Calculated properties

At the DFT-r2SCAN level, Ni3Ge(BO3)2(CO3)2 [R-3, No. 148] (substrate: sapphire(0001)) shows an in-plane strain ε at the optimal simple epitaxial match with sapphire(0001) of 4.1 %, a misfit strain for the best symmetry-preserving match to sapphire(0001) of 4.1 %, an in-plane strain ε at the optimal simple symmetry-retaining epitaxial match with sapphire(0001) of 4.1 % and a minimal coincident interface area (MCIA) with sapphire(0001) within 2% strain of 235 Å².